First-principles data

[PBE] trigonal ordered ScTa0.5Nb0.5N2 in P3m1, P3m1-type order, 30% pairs of dissimilar atoms: energy of formation = -1.57 eV/atom
[r2SCAN] hexagonal WVSe4 in P-6m2 (remark: doubtful: it includes the strain energy of another functional's geometry): energy of formation = -0.73 eV/atom
[PET-MAD-S 1.6 (machine-learned potential)] trigonal GaBPAs in P3m1: energy of formation = -0.06 eV/atom
[PBE+U] monoclinic CdCrV3O10 in C2/m: energy of formation = -2.21 eV/atom
[rev-vdW-DF2] monoclinic ordered Sn0.25Ge0.75Te in Pm: energy of formation = -0.11 eV/atom
[r2SCAN] cubic ordered AlAs0.75P0.25 in P-43m: energy of formation = -0.66 eV/atom
[PBE] trigonal GeCd3Zn2O6 in P3m1: energy of formation = -1.09 eV/atom
[PBEsol] SiSn in R3m (remark: doubtful: it includes the strain energy of another functional's geometry): energy of formation = 0.17 eV/atom
[PBE+U] monoclinic Li4TiCr3O8 in C2/m: energy of formation = -2.52 eV/atom
[SevenNet-l3i5 (machine-learned potential)] orthorhombic Cu6GeGa in Pmm2: energy of formation = -0.06 eV/atom
[PET-OMAD-S (machine-learned potential)] monoclinic ordered Ge1.5Si1.5N4 in C2: energy of formation = -0.66 eV/atom
[MACE-MPA-0 (machine-learned potential)] hexagonal TaNb2CN2 in P-6m2: energy of formation = -0.73 eV/atom
[r2SCAN] monoclinic Ta2W3Ge5Si5 in Cm (remark: doubtful: it includes the strain energy of another functional's geometry): energy of formation = -0.14 eV/atom
[SevenNet-0+D3(BJ) (machine-learned potential)] In3GaO6 in R32: energy of formation = -1.70 eV/atom
[MACE-MPA-0 (machine-learned potential)] Heusler Ni2FeSi: energy of formation = -0.24 eV/atom
[r2SCAN] orthorhombic CoVS4 in Cmmm (remark: doubtful: it includes the strain energy of another functional's geometry): energy of formation = -0.52 eV/atom
[PET-OMat-S (machine-learned potential)] monoclinic CaGa2As2 in P21/c: energy of formation = -0.55 eV/atom
[rev-vdW-DF2] LiGaTe2 in R3m: energy of formation = -0.24 eV/atom
[PET-OMat-S (machine-learned potential)] tetragonal Nb4N3: energy of formation = -0.94 eV/atom
[PBE] hexagonal W4AlC3 in P63/mmc: energy of formation = 0.13 eV/atom
[RPBE] tetragonal Zr2PtCu in P4/mmm: energy of formation = -0.54 eV/atom
[PBEsol] MgNiAsCl in P-6m2: energy of formation = -0.17 eV/atom
[r2SCAN] HfZrV2Si4 in Pmm2: energy of formation = -0.45 eV/atom
[PET-OMat-S+D3(BJ) (machine-learned potential)] tetragonal LaAlSe3 in I-4m2: energy of formation = -1.27 eV/atom